First-principles data

HSE06 on r²SCAN geometries run on cubic Si (#227), tantalum interstitial at the 30° Shockley partial, Burgers vector 1/6⟨112⟩, line along ⟨110⟩, glide plane (111), core structure: glide set, with its core atoms paired along the line, one defect per 15.4 Å of line (remark: the same calculation in r2SCAN missed its lab check) finished: binding energy to the dislocation (positive = attractive) at a Fermi level 0.16 eV above the VBM = 0.12 eV, binding energy to the dislocation (positive = attractive) at a Fermi level 1.11 eV above the VBM = 0.19 eV